According to r²SCAN, tetragonal Sr$_2$RhPt$_3$Sn$_4$ [P$\bar{4}$m2] has an average volume of strontium atoms by Bader partitioning of 19.0 Å3, an average volume of rhodium atoms by Bader partitioning of 22.7 Å3, an average volume of platinum atoms by Bader partitioning of 27.5 Å3 and an average volume of tin atoms by Bader partitioning of 21.3 Å3.
According to r²SCAN, AsSO5 [P-1] has an average volume of arsenic atoms by Bader partitioning of 8.8 Å3, an average volume of sulfur atoms by Bader partitioning of 3.5 Å3 and an average volume of oxygen atoms by Bader partitioning of 14.6 Å3.
According to r²SCAN, tetragonal Sc$_2$InAl$_2$ [P4/mbm] has an average volume of scandium atoms by Bader partitioning of 12.8 Å3, an average volume of indium atoms by Bader partitioning of 28.3 Å3 and an average volume of aluminum atoms by Bader partitioning of 23.6 Å3.
At the r²SCAN level, Ba2Mn2PuN6 [R-3m, rhombohedral] shows an average volume of barium atoms by Bader partitioning of 24.6 Å3, an average volume of manganese atoms by Bader partitioning of 9.6 Å3, an average volume of plutonium atoms by Bader partitioning of 15.8 Å3 and an average volume of nitrogen atoms by Bader partitioning of 15.3 Å3.
According to r2SCAN+rVV10, orthorhombic CsCe$_2$AgSe$_4$ [Cmcm] has an average volume of cesium atoms by Bader partitioning of 35.8 Å3, an average volume of silver atoms by Bader partitioning of 21.3 Å3, an average volume of cerium atoms by Bader partitioning of 21.8 Å3 and an average volume of selenium atoms by Bader partitioning of 35.8 Å3.
According to r2SCAN+rVV10, Sr8P5Br [I-4] has an average volume of strontium atoms by Bader partitioning of 20.2 Å3, an average volume of phosphorus atoms by Bader partitioning of 40.2 Å3 and an average volume of bromine atoms by Bader partitioning of 36.7 Å3.
At the r²SCAN level, orthorhombic Sr$_2$ZnRuO$_5$ [Cmc2$_1$] shows an average volume of strontium atoms by Bader partitioning of 15.6 Å3, an average volume of zinc atoms by Bader partitioning of 10.4 Å3, an average volume of ruthenium atoms by Bader partitioning of 11.7 Å3 and an average volume of oxygen atoms by Bader partitioning of 12.9 Å3.
At the r²SCAN level, tetragonal Na$_4$HgTl$_3$ [P$\bar{4}$m2] shows an average volume of sodium atoms by Bader partitioning of 10.8 Å3, an average volume of mercury atoms by Bader partitioning of 39.2 Å3 and an average volume of thallium atoms by Bader partitioning of 40.5 Å3.
According to r²SCAN, hexagonal La$_5$Pb$_3$Sb [P6$_3$/mcm] has an average volume of lanthanum atoms by Bader partitioning of 26.8 Å3, an average volume of lead atoms by Bader partitioning of 46.4 Å3 and an average volume of antimony atoms by Bader partitioning of 35.6 Å3.
At the r²SCAN level, monoclinic Ti$_2$Pd$_3$Au$_6$ [C2/m] shows an average volume of titanium atoms by Bader partitioning of 9.7 Å3, an average volume of palladium atoms by Bader partitioning of 16.1 Å3 and an average volume of gold atoms by Bader partitioning of 18.5 Å3.
According to r²SCAN, tetragonal Ba$_4$AmO$_5$ [I4] has an average volume of barium atoms by Bader partitioning of 24.8 Å3, an average volume of americium atoms by Bader partitioning of 21.9 Å3 and an average volume of oxygen atoms by Bader partitioning of 16.4 Å3.
According to r²SCAN, monoclinic Ni$_4$Sn$_3$Sb$_9$ [Cm] has an average volume of nickel atoms by Bader partitioning of 14.6 Å3, an average volume of tin atoms by Bader partitioning of 25.6 Å3 and an average volume of antimony atoms by Bader partitioning of 27.3 Å3.
At the r²SCAN level, tetragonal RuZn [P4/nmm] shows an average volume of ruthenium atoms by Bader partitioning of 14.8 Å3 and an average volume of zinc atoms by Bader partitioning of 12.2 Å3.
According to r²SCAN, orthorhombic Ba$_2$Pt$_2$Zn [Fdd2] has an average volume of barium atoms by Bader partitioning of 26.7 Å3, an average volume of platinum atoms by Bader partitioning of 28.3 Å3 and an average volume of zinc atoms by Bader partitioning of 19.9 Å3.
According to r²SCAN, trigonal Zr$_8$Sn$_4$CN$_3$ [P$\bar{3}$m1] has an average volume of zirconium atoms by Bader partitioning of 14.4 Å3, an average volume of tin atoms by Bader partitioning of 27.9 Å3, an average volume of carbon atoms by Bader partitioning of 14.5 Å3 and an average volume of nitrogen atoms by Bader partitioning of 12.8 Å3.
According to r2SCAN+rVV10, orthorhombic Ba$_5$In$_2$Sb$_6$ [Pbam] has an average volume of barium atoms by Bader partitioning of 29.6 Å3, an average volume of indium atoms by Bader partitioning of 28.0 Å3 and an average volume of antimony atoms by Bader partitioning of 48.3 Å3.
At the r2SCAN+rVV10 level, monoclinic Au$_2$NpBr$_6$ [C2/c] shows an average volume of gold atoms by Bader partitioning of 27.8 Å3, an average volume of neptunium atoms by Bader partitioning of 19.8 Å3 and an average volume of bromine atoms by Bader partitioning of 35.3 Å3.
According to r²SCAN, Sr2AgGeSi2 [Fmmm] has an average volume of strontium atoms by Bader partitioning of 19.8 Å3, an average volume of silver atoms by Bader partitioning of 26.6 Å3, an average volume of germanium atoms by Bader partitioning of 28.6 Å3 and an average volume of silicon atoms by Bader partitioning of 25.7 Å3.
According to r²SCAN, monoclinic Ba$_2$SiO$_2$S$_2$ [P2$_1$/m] has an average volume of barium atoms by Bader partitioning of 25.2 Å3, an average volume of silicon atoms by Bader partitioning of 4.0 Å3, an average volume of oxygen atoms by Bader partitioning of 17.2 Å3 and an average volume of sulfur atoms by Bader partitioning of 33.0 Å3.
According to r²SCAN, monoclinic PbMgSi$_2$O$_6$ [C2/c] has an average volume of lead atoms by Bader partitioning of 19.6 Å3, an average volume of magnesium atoms by Bader partitioning of 4.7 Å3, an average volume of silicon atoms by Bader partitioning of 2.8 Å3 and an average volume of oxygen atoms by Bader partitioning of 14.7 Å3.
According to r2SCAN+rVV10, tetragonal BaSr$_2$AsN [P4/mmm] has an average volume of barium atoms by Bader partitioning of 27.4 Å3, an average volume of strontium atoms by Bader partitioning of 20.9 Å3, an average volume of arsenic atoms by Bader partitioning of 50.8 Å3 and an average volume of nitrogen atoms by Bader partitioning of 19.4 Å3.
At the r²SCAN level, monoclinic Y$_4$PtTeS$_2$ [P2/m] shows an average volume of yttrium atoms by Bader partitioning of 15.7 Å3, an average volume of platinum atoms by Bader partitioning of 35.2 Å3, an average volume of tellurium atoms by Bader partitioning of 37.5 Å3 and an average volume of sulfur atoms by Bader partitioning of 28.8 Å3.
At the r²SCAN level, NiGa [P6/mmm] shows an average volume of nickel atoms by Bader partitioning of 12.5 Å3 and an average volume of gallium atoms by Bader partitioning of 15.2 Å3.
At the r²SCAN level, NbFeCoIn [F-43m] shows an average volume of niobium atoms by Bader partitioning of 14.8 Å3, an average volume of iron atoms by Bader partitioning of 13.9 Å3, an average volume of cobalt atoms by Bader partitioning of 14.0 Å3 and an average volume of indium atoms by Bader partitioning of 16.6 Å3.
According to r²SCAN, orthorhombic YBO$_3$ [Cmcm] has an average volume of yttrium atoms by Bader partitioning of 12.6 Å3, an average volume of boron atoms by Bader partitioning of 1.7 Å3 and an average volume of oxygen atoms by Bader partitioning of 15.7 Å3.
According to r2SCAN+rVV10, orthorhombic Rb$_4$P$_3$ [Cmcm] has an average volume of rubidium atoms by Bader partitioning of 29.7 Å3 and an average volume of phosphorus atoms by Bader partitioning of 36.9 Å3.
At the r2SCAN+rVV10 level, monoclinic AgSn$_5$Te$_6$ [C2/m] shows an average volume of silver atoms by Bader partitioning of 21.6 Å3, an average volume of tin atoms by Bader partitioning of 24.9 Å3 and an average volume of tellurium atoms by Bader partitioning of 35.9 Å3.
According to r2SCAN+rVV10, monoclinic C$_5$H$_{12}$N$_2$O [C2/c] has an average volume of carbon atoms by Bader partitioning of 7.7 Å3, an average volume of hydrogen atoms by Bader partitioning of 6.0 Å3, an average volume of oxygen atoms by Bader partitioning of 16.5 Å3 and an average volume of nitrogen atoms by Bader partitioning of 11.1 Å3.
At the r²SCAN level, orthorhombic KAuO$_2$ [Pmmm] shows an average volume of potassium atoms by Bader partitioning of 17.1 Å3, an average volume of gold atoms by Bader partitioning of 19.0 Å3 and an average volume of oxygen atoms by Bader partitioning of 13.7 Å3.
According to r2SCAN+rVV10, orthorhombic Sr$_2$BiSnSe$_5$ [Cmc2$_1$] has an average volume of strontium atoms by Bader partitioning of 20.3 Å3, an average volume of bismuth atoms by Bader partitioning of 24.6 Å3, an average volume of tin atoms by Bader partitioning of 21.4 Å3 and an average volume of selenium atoms by Bader partitioning of 34.4 Å3.
According to r²SCAN, Zr$_2$SnC MAX phase has an average volume of zirconium atoms by Bader partitioning of 14.2 Å3, an average volume of tin atoms by Bader partitioning of 28.9 Å3 and an average volume of carbon atoms by Bader partitioning of 15.0 Å3.
At the r2SCAN+rVV10 level, monoclinic Ag$_2$HgGeTeS$_3$ [Cm] shows an average volume of silver atoms by Bader partitioning of 21.5 Å3, an average volume of mercury atoms by Bader partitioning of 25.8 Å3, an average volume of germanium atoms by Bader partitioning of 14.8 Å3, an average volume of tellurium atoms by Bader partitioning of 35.3 Å3 and an average volume of sulfur atoms by Bader partitioning of 25.4 Å3.